Calculated properties

Crystal	Symmetry	Case	Method	Result
MgHgTe2	I-42d	temperature: 300, mass of: Mg, mass: 200.6	Boltzmann equation in r2SCAN, with Mg's mass set to 200.6	directionally averaged κ_L at room temperature from the r2SCAN phonon BTE with one element's mass altered 1.14 W/mK; maximum directional κ_L at room temperature from the r2SCAN phonon Boltzmann transport equation with one element's mass modified 1.17 W/mK; κ_lat along the lowest-conductivity axis (T = 300 K, BTE, r²SCAN, mass of one atomic species changed) 1.13 W/mK; κ_lat anisotropy ratio (max/min) at room temperature from the r2SCAN phonon BTE with mass substitution on a single element 1.04; κ_lat (avg., isotopically pure, 300 K, r2SCAN-BTE, mass of one element modified) 1.15 W/mK; average phonon linewidth-to-frequency ratio at room temperature from the r2SCAN Boltzmann transport equation with the mass of one element modified 3.64 %
IO3	#2	-	r2SCAN+D4	net magnetization 0.0 Bohr magnetons per atom